Computed values

crystal	system	theory	remark	result
amorphous SiO2 with 4.1 OH per nm²	band of the antisymmetric C-H stretch of CH3 bonded to N (the lower in wavenumber of 2 such; one mode per cell) at the reacting site after the step O-H* + SiMe2(NMe2)2 → O-SiMe(NMe2)2* + CH4, 1.5 nm² cell	r2SCAN+rVV10	one small patch, and a learned potential made the glass; the product may have lower forms	mean length of the stretching bonds 1.096 Å; Cartesian force constant between the bond's two atoms (along the bond) 29.0 eV/Å²
OH/H-terminated Si(100)-(2×1) (one of each per dimer, all OH on the same side of the dimer row)	band of the O-H stretch of OH bonded to Si (one mode per cell) at the reacting site before the step O-H* + SiMe3(NMe2) → O-SiMe3* + HNMe2, simulation cell of 1.2 nm²	rev-vdW-DF2	-	mean length of the stretching bonds 0.974 Å
hydroxylated monoclinic ZrO2(-111), with 4.5 bridging OH per nm²	band of the symmetric C-H stretch of CH3 bonded to Si (3 modes per cell) at the reacting site after the step O-H* + SiMe3(NMe2) → O-SiMe3* + HNMe2, 1.3 nm² cell	PBEsol	the product may have lower forms	mean length of the stretching bonds 1.105 Å
amorphous HfO$_{2}$ with a surface OH density of 6.7 nm⁻²	band of the Hf-O stretch of OH bonded to Hf (3 modes per cell), simulation cell of 1.2 nm²	PBEsol	one small patch, and a learned potential made the glass	mean length of the stretching bonds 2.019 Å
hydroxylated α-Al2O3(0001), with 15.3 bridging OH per nm²	band of the O-H stretch of hydrogen-bonded OH bonded to two Al (the lower in wavenumber of 2 such; one mode per cell) at the reacting site after the step O-H* + O-MoF5* → (O)2MoF4* + HF (earlier: MoF6 binds at O-H and loses F as HF), 1.4 nm² cell	rev-vdW-DF2	the product may have lower forms	mean length of the stretching bonds 0.985 Å
hydroxylated MgO(111), with 13.1 bridging OH per nm²	band of the O-H stretch of weakly hydrogen-bonded OH bonded to three Mg (one mode per cell) at the reacting site after the step O-H* + MoO2Cl2 → O-MoO2Cl* + HCl, simulation cell of 0.9 nm²	r2SCAN+rVV10	the product may have lower forms	mean length of the stretching bonds 0.961 Å; Cartesian force constant between the bond's two atoms (along the bond) 49.3 eV/Å²; hydrogen-bond length from H to Cl 2.41 Å
OH/H-terminated Ge(100)-(2×1) (one of each per dimer, all OH on the same side of the dimer row)	band of the symmetric C-H stretch of CH3 bonded to N (mixed with the C-H stretch of CH2 bonded to C and N; 3 modes per cell) at the reacting site after the step O-H* + Hf(NEtMe)4 → O-Hf(NEtMe)3* + HNEtMe, simulation cell of 1.3 nm²	rev-vdW-DF2	the product may have lower forms	mean length of the stretching bonds 1.110 Å
β-Si$_{3}$N$_{4}$(0001) with NH$_{2}$ and NH coverages of 6.0 and 6.0 nm⁻²	band of the N-H stretch of hydrogen-bonded NH bonded to two Si (one mode per cell) at the reacting site after the step N-H* + SiMe3(NMe2) → N-SiMe2(NMe2)* + CH4, simulation cell of 1.5 nm²	rev-vdW-DF2	the product may have lower forms	mean length of the stretching bonds 1.035 Å
hydroxylated wurtzite ZnO(10-10), with 3.0 terminal OH, 3.0 bridging OH and 3.0 H2O per nm²	band of the Zn-O stretch of OH2 bonded to Zn (mixed with the skeletal bend at Zn bonded to four O; 4 modes per cell), 1.3 nm² cell	PBEsol	-	mean length of the stretching bonds 2.009 Å
AlN(10-10), with one NH2 on each top Al and one H on each top N	band of the antisymmetric C-H stretch of CH3 bonded to Si (6 modes per cell) at the reacting site after the step N-H* + SiMe3(NMe2) → N-SiMe3* + HNMe2, 0.9 nm² cell	rev-vdW-DF2	the product may have lower forms	mean length of the stretching bonds 1.103 Å
pristine Ru(0001) slab	band of the antisymmetric C-H stretch of CH3 bonded to N (the lower in wavenumber of 2 such; 4 modes per cell) at the reacting site after the step Hf(NMe2)4 → Hf(NMe2)3* + NMe2*, simulation cell of 1.0 nm²	rev-vdW-DF2	the product may have lower forms	mean length of the stretching bonds 1.112 Å